Li₂TlAsSe₂S₂ (space group Fmm2, no. 42) by DFT (PBEsol) (remark: doubtful) -> m_e* 0.67 m₀
SrZnO2 (space group P3121) by r2SCAN+D3(BJ) -> m_e* 0.38 m₀
CaGa₂AsPO₇ (space group R3, no. 146) by hybrid DFT (HSE06) -> m_e* 1.98 m₀
Ga3AlBAs5 (space group Imm2) by DFT (PBEsol) -> m_e* 0.09 m₀
PbBiSbO6 (space group P312) by optB88-vdW -> m_e* 0.50 m₀
Cu3ScIn2O6 (space group C2/m) by DFT (PBEsol) -> m_e* 0.63 m₀
Rb₂CdF₂Cl₂ (space group I4/mmm, no. 139) by r2SCAN+D3(BJ)-ATM -> m_e* 0.49 m₀
KSrSb (space group P6₃/mmc, no. 194) by r2SCAN+SOC -> m_e* 0.33 m₀
K₃H₂F (space group Immm, no. 71) by PBEsol+D3(BJ) -> m_e* 0.67 m₀
Ba₂PdSe (space group R3̄m, no. 166) by DFT (LDA) (remark: doubtful) -> m_e* 0.20 m₀
MgTl2SiTe4 (space group I-42m) by HSEsol -> m_e* 0.37 m₀
GaScAlN2P (space group Cm) by DFT (PBEsol) -> m_e* 0.35 m₀
InAl₅P₂BiAs₃ (space group P1, no. 1) by DFT (r2SCAN) (remark: doubtful) -> m_e* 0.34 m₀
AcCN2F (space group P21/m) by HISS -> m_e* 0.81 m₀
LiTlCl₄ (space group C2/m, no. 12), free-standing 2D crystal, N = 2 layers by HSE06+D3 -> m_e* 0.53 m₀
Tl₂SnF₂Br₂Cl₂ (space group C2/m, no. 12) by r2SCAN+rVV10 -> m_e* 0.71 m₀